First-principles data

formula & space group & case & method & remark & result & experiment \\
\hline
HfO8VZr2 & I-42m & - & PET-OMat-S (machine-learned potential) & - & lowest optical phonon frequency at Γ (imaginary shown as negative) 82.48 cm^-1 & - \\
MgCNi3 & Pm-3m & - & MACE-MPA-0 (machine-learned potential) & - & lowest optical phonon frequency at Γ (imaginary shown as negative) 119.2 cm^-1 & - \\
AlInN5Y3 & Cm & - & PET-OMat-S (machine-learned potential) & - & lowest optical phonon frequency at Γ (imaginary shown as negative) -268.1 cm^-1 & - \\
AsF6Na & Fm-3m & - & PBEsol & - & lowest optical phonon frequency at Γ (imaginary shown as negative) -33.28 cm^-1; relative permittivity εr (electronic contribution, averaged over directions) 1.745; directionally averaged long-wavelength refractive index 1.321; signed birefringence (nε − nω) 0.000 & - \\
NbRbSe3 & Amm2 & - & PBEsol & - & lowest optical phonon frequency at Γ (imaginary shown as negative) 55.33 cm^-1 & - \\
cinnabar-type HgTe & - & - & PBEsol & - & lowest optical phonon frequency at Γ (imaginary shown as negative) 20.83 cm^-1 & - \\
Hg2SSe & P-4m2 & under biaxial strain of -2.4% in the (100) plane & LDA & - & lowest optical phonon frequency at Γ (imaginary shown as negative) 17.77 cm^-1 & - \\
Al2O6SnSr & I-42m & - & r²SCAN & - & lowest optical phonon frequency at Γ (imaginary shown as negative) -223.2 cm^-1 & - \\
MgPbO2 & - & sheet & LDA & doubtful & lowest optical phonon frequency at Γ (imaginary shown as negative) 186.4 cm^-1 & - \\
Ca3PSb & Pmm2 & -2.25% biaxial strain in (010), no Poisson relaxation & PBEsol & - & lowest optical phonon frequency at Γ (imaginary shown as negative) 57.35 cm^-1 & - \\
CaSe4Y2 & Fd-3m & - & PBEsol & - & lowest optical phonon frequency at Γ (imaginary shown as negative) 41.95 cm^-1 & - \\
LiNO3 & R-3c & under uniaxial strain of +0.75% in the [11-20] direction & PBEsol & - & lowest optical phonon frequency at Γ (imaginary shown as negative) 129.1 cm^-1; relative permittivity εr (electronic contribution, averaged over directions) 2.708; directionally averaged long-wavelength refractive index 1.646 & unstrained LiNO3 (trigonal, R-3c): refractive index 1.435 (at 589 nm, least principal value) \\
CLaN & C2/m & - & PBEsol & doubtful: the cell isn't fully relaxed & lowest optical phonon frequency at Γ (imaginary shown as negative) -437.6 cm^-1 & - \\
vacancy-ordered double perovskite Cs2TeBr6 & Fm-3m & - & PBEsol & - & lowest optical phonon frequency at Γ (imaginary shown as negative) 26.58 cm^-1; relative permittivity εr (electronic contribution, averaged over directions) 4.249; directionally averaged long-wavelength refractive index 2.061; signed birefringence (nε − nω) 0.000 & - \\
CN3Ti4 & Pmmm & - & PBEsol & - & lowest optical phonon frequency at Γ (imaginary shown as negative) 150.2 cm^-1 & - \\
MoNb & Cmmm & under biaxial strain of +1.5% in the (100) plane & PET-OMat-S (machine-learned potential) & - & lowest optical phonon frequency at Γ (imaginary shown as negative) 175.1 cm^-1 & - \\
CuNb & P-6m2 & - & BLYP & - & lowest optical phonon frequency at Γ (imaginary shown as negative) 104.9 cm^-1 & - \\
AlN7Y6 & C2/m & - & PBE & - & lowest optical phonon frequency at Γ (imaginary shown as negative) -289.1 cm^-1 & - \\
S2SeSn4Te & Pm & - & optB88-vdW & - & lowest optical phonon frequency at Γ (imaginary shown as negative) 25.87 cm^-1 & - \\
P2Se3 & R-3m & - & PBE+D3(BJ) & - & lowest optical phonon frequency at Γ (imaginary shown as negative) 15.87 cm^-1 & - \\
PbPtSTe & R3m & - & MACE-MPA-0 (machine-learned potential) & - & lowest optical phonon frequency at Γ (imaginary shown as negative) 19.01 cm^-1 & - \\
CHfN3Zr3 & R3m & - & PET-MAD-S 1.6 (machine-learned potential) & - & lowest optical phonon frequency at Γ (imaginary shown as negative) 95.06 cm^-1 & - \\
PtNi4 & R-3m & - & EAM (force field) & - & lowest optical phonon frequency at Γ (imaginary shown as negative) 58.84 cm^-1 & - \\
Ba2AgSb & Fm-3m & - & PBE & - & lowest optical phonon frequency at Γ (imaginary shown as negative) 55.10 cm^-1 & - \\